{"compound": "PbGe4", "space_group": "R3m", "system": "on the lattice of SnGe4", "method": "r2SCAN meta-GGA", "nearest-neighbor distance averaged over all atoms [Å]": 2.494, "mean bond length between the Pb site and its 4 nearest neighbours [Å]": 2.633}
{"compound": "tetragonal ZrVGe", "space_group": "I4/mmm, No. 139", "method": "PET-OMat-S (machine-learned potential)", "lowest zone-center optical phonon frequency (negative if imaginary) [cm-1]": 121.7}
{"compound": "cubic Ni4MnGe3", "space_group": "Im-3m, No. 229", "method": "PBEsol+DMFT", "remark": "not the ground state", "largest persistent d-electron local moment in the paramagnet [μ_B]": 3.453, "largest instantaneous d-shell magnetic moment [μ_B]": 3.608}
{"compound": "trigonal GaAl2PSb2", "space_group": "P3m1, No. 156", "method": "r2SCAN meta-GGA", "lowest zone-center optical phonon frequency (negative if imaginary) [cm-1]": 49.40, "average lattice thermal conductivity at 300 K [W/mK]": 21.38, "κ_lat ⊥ c at 300 K [W/mK]": 21.48, "c-axis lattice thermal conductivity at 300 K [W/mK]": 21.20, "isotopically pure lattice thermal conductivity κ_pure at 300 K, averaged over x, y and z [W/mK]": 21.81}
{"compound": "tetragonal Hf2Au3Li", "space_group": "P4mm, No. 99", "system": "on the lattice of Hf2Au3Cu", "method": "OFR2", "density of states within about 0.2 eV of the Fermi energy [states/eV per atom]": 0.506}
{"compound": "SrHN", "space_group": "Cmcm", "method": "r2SCAN meta-GGA", "lattice constant a [Å]": 5.208, "cell length b [Å]": 6.320, "c-axis length [Å]": 5.464, "density [g cm⁻³]": 3.791, "nearest-neighbor distance averaged over all atoms [Å]": 1.503, "mean separation ⟨d⟩ between strontium and its 10 closest neighbors [Å]": 2.728}
{"compound": "cubic MgZrPd2", "space_group": "Fm-3m, No. 225", "method": "DFT (PBEsol)", "lowest zone-center optical phonon frequency (negative if imaginary) [cm-1]": 91.37}
{"compound": "monoclinic Li2LaBiTe4", "space_group": "P2/m, No. 10", "method": "PET-OMAD-S (machine-learned potential)", "bulk modulus [GPa]": 32}